DFT results

## CeLaTeI2 (space group R3m), sheet, 2 layers
PBE+D3(BJ) results
cleavage energy: 0.3 J/m2

## TiSSe (space group P3m1, no. 156), sheet, thickness of 5 layers
r2SCAN+D3(BJ) results
cleavage energy: 0.4 J/m2